Simulation summary

[r2SCAN] (1 3 0) Ba₃O₄Zn surface (Cmc2₁, orthorhombic): specific surface energy = 0.52 J m⁻²
[r2SCAN] (1 0 1) InLa₂O surface (Cmcm, orthorhombic): specific surface energy = 0.71 J m⁻²
[r2SCAN] Gd2Cu2As3O (P21/m), (012) surface: specific surface energy = 1.03 J m⁻²
[r2SCAN] (1 0 2) orthorhombic distrontium germanide surface (Pnma, orthorhombic): specific surface energy = 0.68 J m⁻²
[r²SCAN+D4] Y2SiI2 (R-3m), (0001) surface: specific surface energy = 0.08 J m⁻²
[PBEsol] A15 V3Si (Pm-3n), (210) surface: specific surface energy = 2.75 J m⁻²
[r²SCAN+rVV10] RaY2O2 (I4/mmm), (105) surface (remark: perhaps lowered by a distortion): specific surface energy = 0.65 J m⁻²
[r2SCAN] TaAs (tantalum arsenide) (I4₁md, tetragonal), (1 0 3) surface plane: specific surface energy = 1.86 J m⁻²
[r2SCAN] Mg3MoO6 (R3), (10-17) surface: specific surface energy = 1.12 J m⁻²
[r2SCAN] (0 4 1) BaCl₅Gd surface (C2/c, monoclinic): specific surface energy = 0.28 J m⁻²
[r2SCAN] LaPd2Sb2 (P4/nmm), (112) surface: specific surface energy = 0.74 J m⁻²
[r2SCAN] (1 0 0) Cd₂₃Th₆ surface (Fm3̄m, cubic) (remark: perhaps lowered by a distortion): specific surface energy = 0.91 J m⁻²
[r2SCAN] (1 1 2) Ag₂AsSe₃ surface (Imm2, orthorhombic): specific surface energy = 0.21 J m⁻²
[r2SCAN] (1 1 3) As₃Ni₅Sr surface (Cmcm, orthorhombic), spin-unpolarized: specific surface energy = 1.17 J m⁻²
[r²SCAN+rVV10] kyanite (Al₂O₅Si), (1 0 1) surface plane: specific surface energy = 1.71 J m⁻²
[r2SCAN] Ba4In2O (I41/amd), (112) surface: specific surface energy = 0.46 J m⁻²
[r2SCAN] (5 1 1̄) Al₂Fe₈Ge surface (C2/m, monoclinic): specific surface energy = 1.98 J m⁻²
[r²SCAN+rVV10] (1 1 0) AlBiCl₄Te surface (I4̄, tetragonal): specific surface energy = 0.20 J m⁻²
[r2SCAN] (101̄2) δ-AuSn surface (P6₃/mmc, hexagonal): specific surface energy = 0.66 J m⁻²
[r²SCAN+rVV10] (0 1 0) ordered ZnTe₀.₈Se₀.₂ surface (Imm2, orthorhombic): specific surface energy = 0.44 J m⁻²
[PBEsol] (3 1 2̄) Sc₄Zn surface (C2/m, monoclinic): specific surface energy = 1.29 J m⁻²
[r²SCAN+rVV10] (1 0 1) AgBaFSe surface (P4/nmm, tetragonal): specific surface energy = 0.72 J m⁻²
[r2SCAN] (0 0 1) AgGaMg₂Te₄ surface (I4̄2m, tetragonal): specific surface energy = 0.44 J m⁻²
[r²SCAN+U] (101̄3) CoFLi₂O₂ surface (P3̄m1, trigonal), spin-unpolarized: specific surface energy = 1.27 J m⁻²
[r²SCAN+rVV10] (1 1 0) ordered Mg₀.₁₂₅Cd₀.₈₇₅Te surface (F4̄3m, cubic): specific surface energy = 0.39 J m⁻²
[r2SCAN] (1 0 1) GaSn₂Ta₅ surface (I4/mcm, tetragonal): specific surface energy = 1.83 J m⁻²
[r2SCAN] (1 1 3) AlGe₃Hf₂ surface (Amm2, orthorhombic): specific surface energy = 1.52 J m⁻²
[r²SCAN+rVV10] (0 2 1) AsBeGeP surface (Cc, monoclinic) (remark: may be polar): specific surface energy = 1.29 J m⁻²
[r2SCAN] (101̄2) CInNbV surface (P6₃mc, hexagonal): specific surface energy = 1.95 J m⁻²
[r2SCAN] (1 0 0) OSc₅ surface (C2/c, monoclinic): specific surface energy = 1.24 J m⁻²
[r2SCAN] NaGaSi2O6 (C2/c), (110) surface: specific surface energy = 0.87 J m⁻²
[r2SCAN] Li4TiO4 (Cmcm), (110) surface: specific surface energy = 0.57 J m⁻²